First-principles data

rev-vdW-DF2 predicts that CHCCHCO adsorbed on Ru(10-11) (remark: this method missed its lab check) has an adsorption energy, with more negative values meaning stronger binding of -5.24 eV and a formation energy referenced to gas-phase CH4, H2O and H2 of 3.34 eV. ωB97M-V//r²SCAN+rVV10 gives H* on a-SiO2, OH density 4.1 nm⁻² (0.69 adsorbates per nm²) (remark: the same calculation in r2SCAN+rVV10 missed its lab check; one small patch, and a learned potential made the glass; the surface is metastable, as it has a lower form) an E_ad (negative values indicate attraction to the surface) of 0.01 eV and an E_ads (vs. ½ H2) of 2.37 eV. RPA+rSE@PBEsol//r²SCAN+rVV10 predicts that HNMe2 adsorbed on fluorinated α-Al2O3(0001), with 15.3 bridging F per nm² (coverage 0.73 × 10¹⁴ cm⁻², molecular state) (remark: not checked against measurements) has an E_ad (negative values indicate attraction to the surface) of -0.22 eV. rev-vdW-DF2//r²SCAN+rVV10 predicts that Ti(NMe2)4 adsorbed on Si(100)-(2×1), with one H on each dimer atom (coverage 0.85 × 10¹⁴ cm⁻², molecular state) (remark: not checked against measurements) has an E_ad (negative values indicate attraction to the surface) of -0.60 eV. ωB97M-V//r²SCAN+rVV10 predicts that atomic O adsorbed on fluorinated monoclinic ZrO2(-111), with 18.0 F per nm² (0.75 adsorbates per nm²) (remark: not checked against measurements; the surface is metastable, as it has a lower form; a bond of the surface opens) has an E_ad (negative values indicate attraction to the surface) of -1.59 eV and an E_ads (vs. ½ O2) of 1.08 eV. rev-vdW-DF2//r²SCAN+rVV10 predicts that octafluorocyclobutane adsorbed on fluorinated monoclinic HfO2(-111), with 18.3 F per nm² (coverage 0.76 × 10¹⁴ cm⁻², molecular state) (remark: not checked against measurements; the surface is metastable, as it has a lower form) has an E_ad (negative values indicate attraction to the surface) of -0.29 eV. ωB97M-V//r²SCAN+rVV10 predicts that SiMe2Cl2 adsorbed on bare anatase TiO2(101) (coverage 0.86 per nm², intact) (remark: not checked against measurements; at best metastable, as a reacted form is lower in r2SCAN+rVV10) has an E_ad (negative values indicate attraction to the surface) of -0.90 eV. HSE06-D3//r²SCAN+rVV10 gives Ti(OiPr)4 adsorbed on amorphous Si3N4 with 4.3 NH2 and 4.3 NH per nm² (coverage 0.43 × 10¹⁴ cm⁻², molecular state) (remark: not checked against measurements; partly dissociated, with a bond stretched by over 18%; one small patch, and a learned potential made the glass; the surface is metastable, as it has a lower form; a bond of the surface opens) an E_ad (negative values indicate attraction to the surface) of -1.80 eV. RPBE//rev-vdW-DF2 predicts that CpH adsorbed on Mo(110) (remark: the same calculation in rev-vdW-DF2 missed its lab check) has an adsorption energy, with more negative values meaning stronger binding of -1.12 eV and a formation energy relative to CH4(g) and H2(g) of 5.38 eV. RPBE gives PH3 adsorbed on a bare NiSi(010) slab, Pnma convention with the shortest lattice constant along b (coverage 0.89 × 10¹⁴ cm⁻², molecular state) (remark: not checked against measurements; the thin slab distorts; the surface is metastable, as it has a lower form; at best metastable, as a reacted form is lower in r2SCAN+rVV10) an E_ad (negative values indicate attraction to the surface) of -0.67 eV.